1. single-layer CuInP$_{2}$S$_{6}$ with the CuInP$_{2}$S$_{6}$ structure, in a form with the mobile ion in the middle plane, moved towards the other metal, on the polar form's lattice: r2SCAN+rVV10 (remark: not checked against measurements) energy difference from the polar phase 230.16 meV per 10-atom cell